Simulation summary

DFT (PBEsol) predicts that Co2PtSc (space group P4/mmm) (spins up-up-down-down) has a mean nearest-neighbour (NN) spacing of 2.663 angstrom. DFT (r2SCAN) gives ZrPt8 (space group I4/mmm) (on the lattice of Pt8Al) a mean nearest-neighbour (NN) spacing of 2.758 angstrom and a ⟨dNN⟩ (Zr site, 12-fold coordination) of 2.761 angstrom. DFT (r2SCAN) predicts that SbIn3Se6 (space group P21/m) (on the lattice of SbIn3S6) has a mean nearest-neighbour (NN) spacing of 2.615 angstrom and an average first-shell bond length around the Se site of 2.711 angstrom. rev-vdW-DF2 gives NdSe3 (space group Cmcm) (on the lattice of NdTe3) a mean nearest-neighbour (NN) spacing of 3.031 angstrom and an average first-shell bond length around the Se site of 3.120 angstrom. DFT (r2SCAN) predicts that Ga4CdP4Se (space group R3m) (on the lattice of CdIn4P4Se) has a mean nearest-neighbour (NN) spacing of 2.537 angstrom and a ⟨dNN⟩ (Ga site, 4-fold coordination) of 2.542 angstrom. DFT (r2SCAN) gives Cs2PtF6 (space group P-3m1) (+0.75% shear strain between [1-100] and [11-20]) a mean nearest-neighbour (NN) spacing of 2.218 angstrom, a minimum distance from Pt to its nearest neighbors of 1.959 angstrom and a longest Pt bond length in the first coordination shell of 1.960 angstrom. DFT (r2SCAN) predicts that Cr3WNb4N4 (space group Amm2) (+1% uniaxial strain along [100], other dimensions held) has a mean nearest-neighbour (NN) spacing of 2.096 angstrom, a minimum distance from N to its nearest neighbors of 2.028 angstrom and a longest N bond length in the first coordination shell of 2.344 angstrom. hybrid DFT (HSE06) gives SnCa2SiP4 (space group I-4) (on the lattice of Cd2SnSiP4) a mean nearest-neighbour (NN) spacing of 2.334 angstrom and a ⟨dNN⟩ (Ca site, 4-fold coordination) of 2.669 angstrom.